compound & space group & case & theory & remark & result \\
\hline
Si & - & In_Si, spin-1/2 center with charge 0, near-Cs symmetry & PBEsol on HSE06 geometries & the cell is far too small for this state & total spin-up minus spin-down population of the In atoms 0.04 electrons; total spin-up minus spin-down population of the Si atoms 0.96 electrons \\
inward nitrogen diffusion at TaSi₂(10-12) (Si-terminated) & - & 1.0 nitrogen atoms nm⁻², surface to subsurface (depth ≤ 2.15 Å), most stable site in each region & rev-vdW-DF2 & not checked against measurements & ZPE-uncorrected overall barrier 2.20 eV; change in the energy barrier on including zero-point energy -0.03 eV; rate prefactor ν at 300 °C 8.4e+12 s⁻¹ \\
amorphous InGaZnO₄ with a low mass density of 5.53 g cm⁻³ & - & O atom (bonded to 3 In and 1 Zn; to 3 In without the defect; 3.90 Å from the defect) at interstitial H (charge +1; as a hydroxyl; nearest metals Zn at 2.4 Å, Zn at 2.5 Å, Zn at 2.7 Å, In at 3.1 Å and Ga at 3.4 Å) & LAK on r2SCAN geometries & such values missed their lab check; a learned potential made the glass; includes a lasting rearrangement of the glass & ¹⁷O quadrupole coupling constant (C_Q) 2.23 MHz \\
F segregant at the O-terminated Mo(110)/SiO₂(0001) coincidence interface (SiO₂ as α-quartz) & - & A = 1.19 nm² per solute, coincidence lattice of 17:6 surface meshes, azimuthal rotation 4.7°, SiO₂ strained by -0.9% and -4.3% & r2SCAN & this method missed its lab check; an idealized interface, with no sites tried inside the SiO2; the partner has distorted; the conductor would break within itself first; the fracture surfaces are metastable; the bare oxygen-rich face may have a lower form & free-surface minus interface segregation energy per solute atom (Rice-Wang, negative = embrittling), with the solute on the Mo fracture surface -1.13 eV; change in ideal work of separation per area, solute remaining on the Mo surface -0.15 J/m² \\
CH₂NH₂(ads) → CH₂NH(ads) + H(ads) on the Rh(111) surface & - & - & harmonic transition-state theory on optB88-vdW//rev-vdW-DF2 & the same calculation in rev-vdW-DF2 missed its lab check on barriers & log10 k_fwd (s⁻¹) at 200 °C 0.4; log10 k_fwd (s⁻¹) at 300 °C 2.6; log10 k_fwd (s⁻¹) at 400 °C 4.1; lg(k_rev/s⁻¹) at 300 °C, site-normalised, unit coverages 2.6 \\
interstitial O atom at the coincidence interface formed by the RuAl(110) and Ti(0001) surfaces & - & A = 1.26 nm² per solute, coincidence lattice of 10:18 surface meshes, azimuthal rotation 5.3°, Ti strained by -2.2% and -4.2% & r2SCAN & not checked against measurements; an idealized interface, with no sites tried inside the Ti; a lower, rearranged form isn't counted & E_seg at the most stable site, relative to a bulk RuAl interstitial site (negative = bound) -3.54 eV \\
non-crystalline Al₂O₃ with 7.2 surface OH groups per square nanometer & - & reaction Mo(C6H6)2 → Mo(C6H6)* + C6H6, in-plane cell area 1.11 nm² & r2SCAN+rVV10 & one patch of a glass that a learned potential made; the slab has a lower form & lower limit on the imaginary-mode wavenumber at the TS 82 1/cm; ZPE(TS) − ZPE(separated reactants) -0.04 eV \\
a-Si₃N₄ with 4.3 NH₂/nm² and 4.3 NH/nm² & - & tricarbonyl(1,3-cyclohexadiene)ruthenium adsorbed on a full inhibitor layer of butanal (bound by butanal → C4H8O*; 0.9 per nm²), surface cell area 1.16 nm², p = 10 Pa & transition-state theory on ωB97M-V//r2SCAN+rVV10 & not checked against measurements; one patch of a glass that a learned potential made; the slab has a lower form; with estimated vibrations & base-10 logarithm of the equilibrium fractional coverage of the intact adsorbate at 250 °C, without reactions -6.5 \\
clean W(110) & - & surface W atom (bonded to 10 W, and to Cl of the adsorbate; level with the adsorbate-free surface's top heavy atom; one of 2 alike) beside reacted SiHCl3 (split into Cl2HSi (on W) and Cl (on W)), adsorbed at an areal density of 0.88/nm² & r2SCAN on r2SCAN+rVV10 geometries & other products may be lower & Q_Bader of W (ground state) 0.15 e; Q_Bader of W (final state, incl. core-hole charge) -0.42 e; difference between the highest and lowest initial-state W 4f7/2 shifts of like atoms 0.10 eV \\
one Li atom on free-standing pristine monolayer GaSe & - & at the transition state for passing through & r2SCAN+rVV10 & - & normal distance to the central plane of the 2D layer 1.39 angstrom; atoms-in-molecules (AIM) charge on Li 0.85 e; Hirshfeld spin moment of Li 0.03 Bohr magnetons; spin moment of the whole cell (N↑ − N↓) 1 Bohr magnetons; minimum Li–Ga separation 2.37 angstrom; minimum Li–Se separation 2.43 angstrom \\
adlayer of atomic Si on Mo/Si-terminated tetragonal MoSi2(110) & - & slab cell with a surface area of 1.25 nm² & rev-vdW-DF2 & not checked against measurements; lies above a mixture of thinner and denser layers in rev-vdW-DF2 & E_f per adsorbate at 5.6 nm⁻² (average, referenced to SiH₄(g) and H₂(g)) -0.43 eV; E_f per adsorbate at 8.0 nm⁻² (average, referenced to SiH₄(g) and H₂(g)) -0.40 eV \\
Zr(NMe2)4 adsorbed on hydroxylated monoclinic HfO2(-111), with 2.3 terminal OH and 2.3 bridging OH per nm² & - & undissociated, 0.76 molecules/nm² & r2SCAN+rVV10 & at best metastable, as a reacted form is lower in r2SCAN+rVV10 & E_def(surface) 1.50 eV; E_def(adsorbate) 2.84 eV; interaction energy between the distorted adsorbate and distorted surface -7.54 eV; Ec^nl contribution to E_ads -1.18 eV \\
V_O at the 180° (010) domain wall in orthorhombic Pca2_1 Hf₀.₅Zr₀.₅O₂ & - & with the tetragonal pattern reversed and the polar layers in register, which is locally Pbca, cations ordered in planes that alternate along c, charge +1, defect at (0.25, 0.25, 0.25) of the non-polar parent's cell, 4-fold O site, one defect per 53 Å² of wall & r2SCAN on r2SCAN+rVV10 geometries & not checked against measurements; uncorrected for its images' field, which can attract the wall & defect binding energy at the domain wall, where positive values favour binding -0.001 eV; defect energy offset between the two domains, magnitude 0.005 eV \\
AlFI₃ on the mixed aluminum/rhodium-terminated RhAl (110) surface & - & - & r2SCAN+rVV10//rev-vdW-DF2 & the same calculation in rev-vdW-DF2 missed its lab check; an adsorbate has partly split; some starts fell apart, so it may be short-lived & formation energy relative to Al(s), HF(g), HI(g) and H₂(g) -8.35 eV \\
the second transition state in the aqueous cleavage of the Si-Si bond of SiH-Si at a corner of a ten-atom cage cut from silicon and capped with H, as on a (111) face (a cluster model of silicon) by water & - & 3 further explicit waters, in pure water, associative path; at this point: Si-Si breaks & ωB97M-V/SMD//B3LYP-D4 & - & Wiberg bond index of the Si–Si bond to the leaving group 0.56; central Si atomic charge (IAO) 0.53 e; charge of the departing Si atom in the intrinsic atomic orbital basis -0.09 e \\
LiSr2Ge3 & Fmmm & axes a < b < c & r2SCAN & - & lattice parameter a 8.698 angstrom; lattice constant b 9.196 angstrom; c lattice constant 14.974 angstrom \\
C-doped Ge (Fd-3m, 3.12 at.% substitutional C, 1.4×10²¹ cm⁻³) & - & regularly spaced neutral dopants, constrained to the pristine r2SCAN cell, no SO coupling, CBM assigned to the L point & LAK on r2SCAN geometries & not checked against measurements & dopant-induced shift of the lowest CBM sublevel -0.498 eV; spectral weight of the lowest CBM-derived level 22 %; change in energy on doping of the second-lowest level arising from the conduction band edge splitting -0.067 eV; spectral weight of the second-lowest level of the split conduction band edge 68 %; doping-induced shift of the third-lowest CBM sublevel 0.771 eV; spectral weight of the third-lowest level into which the conduction band edge splits 8 % \\
the gas-phase reaction F2 → 2 F & - & - & ωB97M(2)//PBE0-D3(BJ) & not checked against measurements & ΔrH(298 K) 147.9 kJ/mol \\
the gas-phase reaction HfI4 + Si(OSiH3)3 → HfI3 + SiI(OSiH3)3 & - & second reactant: a molecular model of an E′ centre, which is a threefold Si with an unpaired electron; surface modeled: silica & ωB97X-D3(BJ) & another of the model's groups binds in the highest saddle, which may lie too low & activation entropy at 298 K and 1 bar relative to the separated reactants on the doublet surface -220.0 J/(mol K); zero-point energy of the doublet transition state relative to the separated reactants 5.1 kJ/mol \\
bcc W(110) / one sheet of 2H-MoS2 / bcc W(110) junction & - & listed bottom to top, matched 6:5:6 in surface cells, largest strain 1.2%, twist angles 19° then 19° between close-packed rows of neighbouring layers, using the sheet's zigzag rows & PBEsol+SOC + Landauer transport & the same calculation in r2SCAN missed its lab check on sharp joins of pure metals; an idealized interface & specific resistance 3.37 fΩ m²; average reflection probability R 71.2 %; G/A (Landauer) 0.2110 ×10¹⁵ S/m² \\
HCl/AlN(10-10) with Al–F capping on every top Al and N–H capping on every top N & - & undissociated, 1.08 molecules/nm² & RPBE-D3//r2SCAN+rVV10 & not checked against measurements & ΔE_ads (negative means binding) -0.39 eV \\
amorphous In-Ga-Zn-O (In:Ga:Zn = 3:1:2) & - & O atom (bonded to 3 In and 1 Zn; 3.55 Å from the defect) at interstitial H (charge -1; as a hydroxyl; nearest metals Zn at 2.5 Å, Ga at 2.9 Å, In at 2.9 Å, Ga at 2.9 Å and In at 3.0 Å) & r2SCAN & not checked against measurements; a learned potential made the glass; it may ionize in a larger cell; metals trap two of the electrons, and in HSE06 such forms are almost never as stable as charge +1; without the cell's charged background, about 0.2 eV higher per unit of positive charge; with the core hole its sign may differ & initial-state O 1s core-level shift (CLS) from the mean O binding energy in the defect-free film 0.16 eV; ΔEB(O 1s, initial state) with respect to the same site in the defect-free cell 0.05 eV \\
gaseous TiF4(C2H4)⁺ & - & doublet, in loosely held pieces, cation of: (ethylene)tetrafluorotitanium & ωB97X-D3(BJ) & - & zero-point energy correction 1.651 eV \\
F interstitial at the Σ5 (210)[001] symmetric tilt grain boundary in CsCl-type NiAl & - & areal solute density 1/0.73 nm⁻² & PBEsol & not checked against measurements & E_seg at the most stable site, relative to a bulk NiAl interstitial site (negative = bound) -2.04 eV \\
oxygen vacancy with incorporated nitrogen near the interface between amorphous Al₂O₃ and the amorphous InGaZn₄O₇ beneath it & - & 1.0 Å from interface 1 on the amorphous InGaZn₄O₇ side & r2SCAN & one site in one model; a lower structure may be missing; not checked against measurements & energy released on binding a free N atom, with the Fermi level at mid-gap of amorphous InGaZn₄O₇ 3.23 eV; dissociation energy for release of a free N atom, EF = E_CBM of a-InGaZn₄O₇ 5.21 eV \\
the gas-phase ion-pair formation e⁻ + BMeCl → BMe⁺ + Cl⁻ + e⁻ & - & - & r2SCAN-D4//ωB97X-D3(BJ) & not checked against measurements & thermochemical threshold Eth(0 K) 9.30 eV \\
reaction HMe-amd* → Me-amd* + H* on Al-terminated RuAl(100) & - & HMe-amd: N,N'-dimethylacetamidine, Me-amd: N,N'-dimethylacetamidinate & RPBE//rev-vdW-DF2 & - & activation energy (Ea) relative to the adsorbed reactant state 0.73 eV; Ea,app (from the gas-phase reactant) 0.03 eV \\
the gas-phase dissociative ionization e⁻ + GeCl3(NEtMe) → GeCl3 + NEtMe⁺ (rearranged) + 2 e⁻ & - & - & B2GP-PLYP-D3(BJ)//ωB97X-D3(BJ) & not checked against measurements & thermochemical threshold Eth(0 K) 8.32 eV \\
gas-phase dissociative electron attachment e⁻ + Hacnac → acnac + H⁻ & - & parent molecule: 4-methylamino-3-penten-2-one, acnac: the neutral radical of the 4-methylamino-3-penten-2-onato ligand & B2GP-PLYP-D3(BJ)//ωB97X-D3(BJ) & not checked against measurements & thermochemical threshold Eth(0 K) 3.62 eV \\
amorphous In-Ga-Zn oxide (In:Ga:Zn = 2:1:2) & - & O atom (bonded to 1 In, 1 Ga and 1 Zn; 3.01 Å from the defect) at an O vacancy (charge 0; the missing O was bonded to 1 In, 1 Ga and 1 Zn; nearest metals Ga at 1.5 Å, Zn at 1.6 Å, In at 2.2 Å, Zn at 3.3 Å and Zn at 3.4 Å) & r2SCAN & such values missed their lab check; a learned potential made the glass & ¹⁷O quadrupole coupling constant (C_Q) 4.62 MHz; electric field gradient asymmetry parameter 0.52 \\
MgO & - & V_O-V_O pair, energetically preferred configuration in each charge state & HSE06 & the pair may not be bound; a doubtful electronic state; not checked against measurements & relaxation volume of the defect with charge +2, electron chemical potential at the VBM 6.9 Å³; ΔV_rel (q = +2, EF = EC) 27.5 Å³; biaxial strain coefficient of the defect formation energy ((001) plane, tensile positive), lowest value over all orientations, charge state +2, Fermi energy at the valence-band edge -99 meV/%; (dE_f/dε_∥)_max over orientations, (001) biaxial strain, tension positive, q = +2, EF = E_VBM -95 meV/%; lowest slope of formation energy vs. tensile strain among defect orientations, uniaxial stress along [110], charge +2, Fermi level at the valence band maximum -51 meV/%; max. dE_f/dε over orientations (uniaxial stress ∥ [110], tensile ε > 0, q = +2, EF = E_VBM) -39 meV/% \\
Cu & Fm-3m, no. 225 & freestanding (110) thin film (t = 0.51 nm), 4-atomic-layer-thick film & RPBE on rescaled r2SCAN geometries & - & density of states at the Fermi level 0.366 states/(eV atom) \\